DFT results

* Ta2Be (space group I4/mcm): r²SCAN theoretical density 13.92 g/cm^3, energy relative to competing phases -16 meV per atom, cohesive energy of the solid 6.76 eV atom⁻¹, DOS(E_F) 0.58 per eV per atom
* MgCu2-type Pt₂Sr: r²SCAN, from the optical spectrum free-carrier plasma frequency ω_p 4.47 eV